Formula	System	Method	Remark	Result
gas-phase reaction CH3C(O)OH + cyclo[OSiH2OSiH2OSiH2OSiH2] → CH3C(O)OSiH2OSiH2OSiH2OSiH2OH	second reactant: a molecular model of a siloxane ring of four Si; surface modeled: silica	ωB97M-V//ωB97X-D3(BJ)	not checked against measurements	reaction enthalpy at 298 K -11.4 kJ/mol; Gibbs energy of reaction at 100 °C and 1 bar 48.8 kJ/mol; Gibbs energy of reaction at 200 °C and 1 bar 65.3 kJ/mol; Gibbs energy of reaction at 300 °C and 1 bar 81.6 kJ/mol; Gibbs energy of reaction at 400 °C and 1 bar 97.7 kJ/mol
gas-phase reaction GeH3(NHMe) → GeH4 + HN=CH2	-	ωB97M(2)//PBE0-D3(BJ)	not checked against measurements	reaction enthalpy at 298 K 101.1 kJ/mol
gas-phase reaction SiMeCl3 + H2O → SiMeCl2(OH) + HCl	-	ωB97M-V//PBE0-D3(BJ)	-	reaction enthalpy at 298 K -16.9 kJ/mol; Gibbs energy of reaction at 298 K and 1 bar -18 kJ/mol; Gibbs energy of reaction at 500 K and 1 bar -20 kJ/mol; Gibbs energy of reaction at 700 K and 1 bar -21 kJ/mol
IrCl(CO)<sub>3</sub> + SiH<sub>4</sub> → Ir(SiH<sub>3</sub>)(CO)<sub>3</sub> + HCl (silylation, gas phase)	-	PBE0-D3(BJ)//ωB97X-D3(BJ)	not checked against measurements	reaction enthalpy at 298 K 24.6 kJ/mol
the gas-phase reaction SiI3OCH(CH3)2 → SiI2OCH(CH3)2 + I	-	CCSD(T)//PBE0-D3(BJ)	not checked against measurements	reaction enthalpy at 298 K 294.0 kJ/mol
the gas-phase reaction InEt3 + H2S → InEt2(SH) + C2H6	-	r²SCAN-D4//PBE0-D3(BJ)	not checked against measurements	reaction enthalpy at 298 K -145.1 kJ/mol
vapor-phase conversion of MoO2Br2 and AlCl3 into MoO2BrCl and AlBrCl2 by exchange of ligands	-	r²SCAN-D4//ωB97X-D3(BJ)	not checked against measurements	reaction enthalpy at 298 K 6.0 kJ/mol
gas-phase reaction BH2(iPr) → BH3 + propene	-	PBE0-D3(BJ)	not checked against measurements	reaction enthalpy at 298 K 139.6 kJ/mol; reaction entropy at 298 K and 1 bar 145 J/(mol K)
gas-phase reaction BH3 + H2S → BH2(SH) + H2	-	ωB97M-V//PBE0-D3(BJ)	not checked against measurements	reaction enthalpy at 298 K -86.9 kJ/mol; Gibbs energy of reaction at 298 K and 1 bar -81 kJ/mol; Gibbs energy of reaction at 500 K and 1 bar -78 kJ/mol; Gibbs energy of reaction at 700 K and 1 bar -76 kJ/mol
AlH(CH<sub>2</sub>)(CH<sub>3</sub>) + H<sub>2</sub> abstraction channel of the gas-phase H + AlH(CH<sub>3</sub>)<sub>2</sub> reaction	-	CCSD(T)//ωB97X-D3(BJ)	-	reaction enthalpy at 298 K -27.1 kJ/mol
gas-phase reaction InH2F → InH + HF	-	PBE0-D3(BJ)	not checked against measurements	reaction enthalpy at 298 K 76.8 kJ/mol; reaction entropy at 298 K and 1 bar 116 J/(mol K)
the gas-phase reaction Ta(NMe2)5 + H2S → Ta(NMe2)4(SH) + HNMe2	-	r²SCAN-D4//PBE0-D3(BJ)	not checked against measurements	reaction enthalpy at 298 K -43.4 kJ/mol
gas-phase reaction Ga(NEt2)3 → Ga(NHEt)(NEt2)2 + C2H4	-	ωB97M-V//PBE0-D3(BJ)	not checked against measurements	reaction enthalpy at 298 K 75.5 kJ/mol; Gibbs energy of reaction at 298 K and 1 bar 25 kJ/mol; Gibbs energy of reaction at 500 K and 1 bar -11 kJ/mol; Gibbs energy of reaction at 700 K and 1 bar -46 kJ/mol
bimolecular gas-phase insertion step GeH<sub>2</sub> + SiH<sub>4</sub> → GeH<sub>3</sub>SiH<sub>3</sub>	-	PBE0-D3(BJ)//ωB97X-D3(BJ)	-	reaction enthalpy at 298 K -189.4 kJ/mol
gas-phase reaction MoO2HF → MoO2 + HF	-	ωB97M-V//PBE0-D3(BJ)	not checked against measurements	reaction enthalpy at 298 K 302.7 kJ/mol; Gibbs energy of reaction at 298 K and 1 bar 259 kJ/mol; Gibbs energy of reaction at 500 K and 1 bar 229 kJ/mol; Gibbs energy of reaction at 700 K and 1 bar 200 kJ/mol
the gas-phase ligand exchange Ir(acac)(CO)2 + SiH2Cl2 → IrCl(CO)2 + SiH2ClOC(CH3)(CHC(CH3)(O))	acac: acetylacetonate	ωB97M-V//ωB97X-D3(BJ)	not checked against measurements	reaction enthalpy at 298 K 100.3 kJ/mol; Gibbs energy of reaction at 100 °C and 1 bar 86.4 kJ/mol; Gibbs energy of reaction at 200 °C and 1 bar 82.7 kJ/mol; Gibbs energy of reaction at 300 °C and 1 bar 79.1 kJ/mol; Gibbs energy of reaction at 400 °C and 1 bar 75.4 kJ/mol
gas-phase reaction Si5H12 + H2O → Si(SiH3)3(OH) + SiH4	-	ωB97M-V//PBE0-D3(BJ)	not checked against measurements	reaction enthalpy at 298 K -49.3 kJ/mol; Gibbs energy of reaction at 298 K and 1 bar -52 kJ/mol; Gibbs energy of reaction at 500 K and 1 bar -57 kJ/mol; Gibbs energy of reaction at 700 K and 1 bar -61 kJ/mol
the gas-phase reaction CH3CH2OH + Si(CH3)(OSiH3)3 → CH4 + Si(OSiH3)3(OCH2CH3)	second reactant: a molecular model of a methyl; surface modeled: a low-k organosilicate	ωB97M-V//ωB97X-D3(BJ)	not checked against measurements	reaction enthalpy at 298 K -112.4 kJ/mol; Gibbs energy of reaction at 100 °C and 1 bar -102.1 kJ/mol; Gibbs energy of reaction at 200 °C and 1 bar -98.1 kJ/mol; Gibbs energy of reaction at 300 °C and 1 bar -93.9 kJ/mol; Gibbs energy of reaction at 400 °C and 1 bar -89.4 kJ/mol
gas-phase formation of Al(HCOO)F<sub>2</sub> and HF from AlF<sub>3</sub> and HCOOH by protonolysis	-	PW6B95-D3(BJ)//ωB97X-D3(BJ)	-	reaction enthalpy at 298 K -37.6 kJ/mol
SiCl<sub>4</sub> + SiH<sub>4</sub> → SiHCl<sub>3</sub> + SiH<sub>3</sub>Cl (gas-phase ligand exchange)	-	PBE0-D3(BJ)//ωB97X-D3(BJ)	not checked against measurements	reaction enthalpy at 298 K 0.6 kJ/mol
gas-phase reaction AlMe2(OiPr) + NH3 → AlMe2(NH2) + iPrOH	-	CCSD(T)//PBE0-D3(BJ)	not checked against measurements	reaction enthalpy at 298 K 44.8 kJ/mol
gas-phase reaction Ir(Me-amd)(C2H4)2 + H2 → IrH(C2H4)2 + HMe-amd	Me-amd: N,N'-dimethylacetamidinato	ωB97M(2)//PBE0-D3(BJ)	not checked against measurements	reaction enthalpy at 298 K 130.0 kJ/mol
gas-phase reaction MoO2Br2 + SiCl(OSiH3)3 → MoO(OSi(OSiH3)3)Br2Cl	second reactant: a molecular model of a chloride; surface modeled: silica	PW6B95-D3(BJ)//ωB97X-D3(BJ)	not checked against measurements; the new group bends back onto the metal, which a surface may not allow	reaction enthalpy at 298 K -57.2 kJ/mol
the gas-phase reaction Ru(C2H5)Cp(CO) + HOSiH2OSiH2OH → RuH(OSiH2OSiH2OH)(C2H5)Cp(CO)	second reactant: a molecular model of a pair of neighbouring silanols; surface modeled: silica	ωB97M-V//ωB97X-D3(BJ)	not checked against measurements; a species has a lower, rearranged form	reaction enthalpy at 298 K 22.5 kJ/mol; Gibbs energy of reaction at 100 °C and 1 bar 102.2 kJ/mol; Gibbs energy of reaction at 200 °C and 1 bar 124.0 kJ/mol; Gibbs energy of reaction at 300 °C and 1 bar 145.8 kJ/mol; Gibbs energy of reaction at 400 °C and 1 bar 167.6 kJ/mol
the gas-phase reaction In(acac)3 + NH3 → In(NH2)(acac)2 + Hacac	acac: acetylacetonato	ωB97M(2)//PBE0-D3(BJ)	not checked against measurements	reaction enthalpy at 298 K 107.8 kJ/mol
the gas-phase reaction SnMe3(NEt2) → SnHMe3 + EtN=CHMe	-	ωB97M-V//PBE0-D3(BJ)	not checked against measurements	reaction enthalpy at 298 K 72.2 kJ/mol; Gibbs energy of reaction at 298 K and 1 bar 20 kJ/mol; Gibbs energy of reaction at 500 K and 1 bar -18 kJ/mol; Gibbs energy of reaction at 700 K and 1 bar -56 kJ/mol
the gas-phase reaction B(nPr)3 → BH(nPr)2 + propene	-	PBE0-D3(BJ)	not checked against measurements	reaction enthalpy at 298 K 133.6 kJ/mol; reaction entropy at 298 K and 1 bar 185 J/(mol K)
gas-phase reaction Co(EtCp)2 → Co(EtCp)(CH3) + cyclo[C(CH2)CHCHCHCH]	-	ωB97M(2)//PBE0-D3(BJ)	not checked against measurements; far from the other functionals; a ground state's spin is unsure	reaction enthalpy at 298 K 396.9 kJ/mol
the gas-phase reaction NH3 + Si(OCH3)(OSiH3)3 → Si(OH)(OSiH3)3 + CH3NH2	second reactant: a molecular model of a methoxy group; surface modeled: silica	r²SCAN-D4//ωB97X-D3(BJ)	not checked against measurements	reaction enthalpy at 298 K -7.8 kJ/mol
the gas-phase reaction ZnH(NEt2) → Zn + HNEt2	-	CCSD(T)//PBE0-D3(BJ)	not checked against measurements	reaction enthalpy at 298 K 20.5 kJ/mol
gas-phase reaction Al(iPr-amd)(C2H5)2 → Al(iPr-amd) + CH3CH2CH2CH3	iPr-amd: N,N'-diisopropylacetamidinate	ωB97M-V//PBE0-D3(BJ)	not checked against measurements	reaction enthalpy at 298 K 157.4 kJ/mol
the gas-phase silylation SiH(N(CH3)2)3 + SiH4 → CH3N(CH3)SiH(SiH3)N(CH3)CH3 + HN(CH3)2	-	PW6B95-D3(BJ)//ωB97X-D3(BJ)	not checked against measurements	reaction enthalpy at 298 K 76.7 kJ/mol